Simulation summary

Calculations on a Zn atom (neighbours O at 1.86, 1.95, 1.99 and 2.15 Å; nearest metal In at 2.77 Å; 4.16 Å from the defect) at an O vacancy holding one H (charge 0; as H on metal; the missing O was bonded to 2 In and 1 Ga; nearest metals Ga at 1.7 Å, In at 1.9 Å, Ga at 3.3 Å, In at 3.4 Å and Zn at 3.7 Å) in amorphous InGaZnO4 with a low mass density of 4.75 g cm⁻³ with HSE06 on r2SCAN geometries (remark: a learned potential made the glass; this form is never the stable one in HSE06) yield a net s spin on the atom (in its PAW sphere) of 0.001 electrons, a net p spin on the atom (in its PAW sphere) of 0.000 electrons and a net d spin on the atom (in its PAW sphere) of 0.000 electrons.